At the ωB97M-V/SMD//B3LYP-D4 level, Si–H bond breaking by F⁻ attack on Si(GeH3)(OH)2-H in water (cluster model for SiGe) (3 added explicit waters, c(etchant) = 1 mol/L, along the associative path) (remark: this method missed its lab check) shows a Gibbs energy of the product complex relative to the separated reactants (25 °C) of -63.7 kJ/mol. According to LC-ωPBE-D3(BJ)/SMD//B3LYP-D4, the cleavage of the Si-N bond in Si(OH)2F-NHSiH3 (a Si3N4 model cluster) by aqueous F⁻ (3 added explicit waters, c(etchant) = 1 mol/L, along the associative path) (remark: this method missed its lab check) has a Gibbs energy of the product complex relative to the separated reactants (25 °C) of -14.1 kJ/mol. According to DLPNO-CCSD(T)/CBS//B3LYP-D4 plus ωB97M-V/SMD solvation, the aqueous cleavage of the Si-Si bond of SiH2-SiH2 in the ring SiH2(SiH2)3 (a cluster model of amorphous silicon) by HF (3 added explicit waters, c(etchant) = 1 mol/L, along the associative path) (remark: this method missed its lab check) has a Gibbs energy of the product complex relative to the separated reactants (25 °C) of -91.4 kJ/mol. At the r2SCAN-D4/SMD//B3LYP-D4 level, the aqueous cleavage of the Si-N bond of SiF3-NH2 (a cluster model of silicon nitride) by F⁻ (3 further explicit waters, etchant at 1 mol/L, associative path) (remark: this method missed its lab check) shows a Gibbs energy of the product complex relative to the separated reactants (25 °C) of -64.5 kJ/mol. According to PBE0-D3(BJ)/SMD//B3LYP-D4, Si–N bond cleavage by HF together with H3O⁺ in the silicon nitride cluster model SiF3-NHSiH3 in aqueous solution (1 M pre-complexed etchant, +3 explicit H2O, associative route) (remark: this method missed its lab check; a structure keeps a stray imaginary mode) has a Gibbs energy of the product complex relative to the separated reactants (25 °C) of -53.1 kJ/mol. At the LC-ωPBE-D3(BJ)/SMD//B3LYP-D4 level, the aqueous cleavage of the Si-N bond of Si(NH2)(OH)2-N(SiH3)2 (a cluster model of silicon nitride) by HF with H3O⁺ (3 further explicit waters, etchant at 1 mol/L, its parts already together, associative path) (remark: this method missed its lab check) shows a Gibbs energy of the product complex relative to the separated reactants (25 °C) of -77.0 kJ/mol. At the PBE0-D3(BJ)/SMD//B3LYP-D4 level, the Si(OH)3-OGe(OH)3 + HF2⁻ reaction (aqueous, Si-O cleavage, SiGe oxide cluster model) (3 added explicit waters, c(etchant) = 1 mol/L, along the associative path) (remark: this method missed its lab check) shows a Gibbs energy of the product complex relative to the separated reactants (25 °C) of -13.7 kJ/mol. According to PBE0-D3(BJ)/SMD//B3LYP-D4, the GeF3-OSiH3 + HF2⁻ reaction (aqueous, Ge-O cleavage, SiGe oxide cluster model) (3 added explicit waters, c(etchant) = 1 mol/L, along the associative path) (remark: this method missed its lab check) has a Gibbs energy of the product complex relative to the separated reactants (25 °C) of -78.0 kJ/mol. At the LC-ωPBE-D3(BJ)/SMD//B3LYP-D4 level, In silicate In-O bond cleavage by HF (In(OH)2(H2O)-OSi(OH)3 cluster, water as solvent) (microsolvated by 3 extra waters, 1 mol/L etchant, metal binds the entering ligand first) (remark: this method missed its lab check; includes the metal's uptake of water; the metal may hold too few waters; forms with a further bridge, which can be much lower, were left out) shows a Gibbs energy of the product complex relative to the separated reactants (25 °C) of -32.6 kJ/mol. At the PBE0-D3(BJ)/SMD//B3LYP-D4 level, the wet-etch step in which HF and H3O⁺ in water jointly break the Si-O bond of the SiO2 cluster model Si(OH)F2-OSiH3 (1 M pre-complexed etchant, +3 explicit H2O, associative route) (remark: this method missed its lab check) shows a Gibbs energy of the product complex relative to the separated reactants (25 °C) of 30.3 kJ/mol. At the ωB97M-V/SMD//B3LYP-D4 level, the aqueous cleavage of the Si-O bond of Si(CH2NH2)(OH)2-OSiH3 (a cluster model of a low-k film or a silane's monolayer) by water (helped by H3PO4) (3 added explicit waters, c(etchant) = 1 mol/L, along the associative path) (remark: this method missed its lab check) shows a Gibbs energy of the product complex relative to the separated reactants (25 °C) of -31.1 kJ/mol. According to r2SCAN-D4/SMD//B3LYP-D4, the breaking of the Si-N bond by H2F3⁻(aq) in SiN_x modeled as the cluster Si(NH2)3-NHSiH3 (3 added explicit waters, c(etchant) = 1 mol/L, along the associative path) (remark: this method missed its lab check) has a Gibbs energy of the product complex relative to the separated reactants (25 °C) of -80.3 kJ/mol. According to ωB97M-V/C-PCM//B3LYP-D4, rupture of the Si–O linkage of Si(OSiH3)F2-OSiH3 (a molecular model of SiO2) on attack by HF together with HCl in water (1 M pre-complexed etchant, +3 explicit H2O, associative route) (remark: this method missed its lab check) has a Gibbs energy of the product complex relative to the separated reactants (25 °C) of 33.2 kJ/mol. At the ωB97M-V/SMD//B3LYP-D4 level, the aqueous cleavage of the Si-N bond of Si(NH2)3-NHCH3 (a cluster model of SiCN) by acid hydrolysis with H3O⁺ (3 further explicit waters, etchant at 1 mol/L, associative path) (remark: this method missed its lab check) shows a Gibbs energy of the product complex relative to the separated reactants (25 °C) of -132.3 kJ/mol. According to LC-ωPBE-D3(BJ)/SMD//B3LYP-D4, the aqueous cleavage of the Si-N bond of Si(NH2)2-NH in the ring Si(NH2)2NH(SiH2NH) (a cluster model of silicon nitride) by HF (3 further explicit waters, etchant at 1 mol/L, associative path) (remark: this method missed its lab check) has a Gibbs energy of the product complex relative to the separated reactants (25 °C) of -144.3 kJ/mol. At the ωB97M-V/SMD//B3LYP-D4 level, the aqueous cleavage of the Si-Si bond of SiH(OH)-SiH2 in the ring SiH(OH)(SiH2)4 (a cluster model of amorphous silicon) by HF2⁻ (3 added explicit waters, c(etchant) = 1 mol/L, along the associative path) (remark: this method missed its lab check) shows a Gibbs energy of the product complex relative to the separated reactants (25 °C) of -115.2 kJ/mol. At the ωB97M-V/C-PCM//B3LYP-D4 level, the H2SO4-promoted aqueous-phase hydrolysis of the Si-O linkage in the Si(OSiH3)(OH)2-OSiH3 cluster representing SiO2 (1 M pre-complexed etchant, +3 explicit H2O, associative route) (remark: this method missed its lab check) shows a Gibbs energy of the product complex relative to the separated reactants (25 °C) of 43.6 kJ/mol. According to LC-ωPBE-D3(BJ)/SMD//B3LYP-D4, HF2⁻ attack with Si–N bond breaking at the Si(OH)2-NH site of a Si(OH)2NH(SiH2NH)3 ring cluster representing silicon nitride in aqueous medium (3 added explicit waters, c(etchant) = 1 mol/L, along the associative path) (remark: this method missed its lab check) has a Gibbs energy of the product complex relative to the separated reactants (25 °C) of -15.2 kJ/mol. At the ωB97M-V/SMD//B3LYP-D4 level, HF-mediated Ge–O bond scission in the GeO2 model cluster Ge(OGeH3)(OH)2-OGeH3 in water (3 added explicit waters, c(etchant) = 1 mol/L, along the associative path) (remark: this method missed its lab check) shows a Gibbs energy of the product complex relative to the separated reactants (25 °C) of 14.0 kJ/mol. According to r2SCAN-D4/SMD//B3LYP-D4, the aqueous cleavage of the Si-O bond of SiF3-OSi(OH)3 (a cluster model of SiO2) by water (helped by H3PO4) (3 further explicit waters, etchant at 1 mol/L, associative path) (remark: this method missed its lab check) has a Gibbs energy of the product complex relative to the separated reactants (25 °C) of 12.1 kJ/mol. At the ωB97M-V/C-PCM//B3LYP-D4 level, the aqueous cleavage of the Ge-H bond of Ge(GeH3)(OH)2-H (a cluster model of germanium) by OH⁻ (3 further explicit waters, etchant at 1 mol/L, associative path) (remark: this method missed its lab check) shows a Gibbs energy of the product complex relative to the separated reactants (25 °C) of -15.8 kJ/mol. According to DLPNO-CCSD(T)/CBS//B3LYP-D4 plus ωB97M-V/SMD solvation, the breaking of the Si-N bond by HF2⁻(aq) in SiN_x modeled as the cluster Si(OH)2F-NHSiH3 (3 added explicit waters, c(etchant) = 1 mol/L, along the associative path) (remark: this method missed its lab check) has a Gibbs energy of the product complex relative to the separated reactants (25 °C) of -42.3 kJ/mol. According to LC-ωPBE-D3(BJ)/SMD//B3LYP-D4, the wet-etch step in which HF and H3O⁺ in water jointly break the Si-O bond of the SiO2 cluster model Si(OH)3-OSiH3 (1 M pre-complexed etchant, +3 explicit H2O, associative route) (remark: this method missed its lab check) has a Gibbs energy of the product complex relative to the separated reactants (25 °C) of 20.9 kJ/mol. According to LC-ωPBE-D3(BJ)/SMD//B3LYP-D4, the aqueous cleavage of the Si-Si bond of Si(OH)F-Si on an edge of a ten-atom cage cut from silicon and capped with H, as on a (100) face (a cluster model of silicon) by OH⁻ (3 further explicit waters, etchant at 1 mol/L, associative path) (remark: this method missed its lab check) has a Gibbs energy of the product complex relative to the separated reactants (25 °C) of -97.6 kJ/mol.